Simulation summary

formula; symmetry; case; theory; remark; result
zinc-blende BeSe; F-43m; self-trapped electron; r2SCAN; no self-trapped carrier was found; E_trap 0.00 eV
Ti2PtAuAl2; P-6m2, #187; (10-10) surface plane, half a plane of AuAl termination above 2 Ti; r2SCAN; -; electron work function 4.62 eV
baddeleyite (ZrO2); -; complex formed by a substitutional chlorine impurity at the oxygen site and a hydrogen interstitial defect; HSE06; shallow levels aren't counted; "highest stable charge state 4 e; lowest stable charge state q_min -1 e"
Sm2O2(CN2); P-3m1, #164; samarium self-interstitial, under the most favorable growth conditions for the defect; r2SCAN with HSE06 band edges; further charges may be stable; energy of defect formation with the Fermi level at the gap centre 4.05 eV
hexagonal BaAl2O4; P63, #173; barium self-interstitial; r2SCAN with HSE06 band edges; further charges may be stable; "number of unpaired spins in charge state +2 0.00; number of unpaired spins in charge state +1 1"
Ag3TaTe4; P-43m; (110) surface, ending in half a plane of Ag2Te2 over AgTaTe2; r2SCAN+rVV10; -; calculated energy gap at the surface 1.32 eV
Sr5Ge2N6; C2/c; (11-1) surface, ending in Sr over N, from the bulk band edges; HSE06; -; conduction band minimum below the vacuum level 0.34 eV
SrLaGa3O7; Cmm2, #35; gallium monovacancy, Wyckoff 4e, x = 0, y = 0.36, z = 0.54; r2SCAN with HSE06 band edges; -; PL FWHM (300 K, hole capture, initial charge -3) 0.55 eV